Computed values

CaO$_8$V$_3$ [P2$_1$/m]; r²SCAN+U (remark: the magnetic order is undecided); largest local moment: 0.42 μ_B; magnetization: 0.08 T; lowest energy among non-FM spin configurations, referenced to FM: 0.0 meV per magnetic atom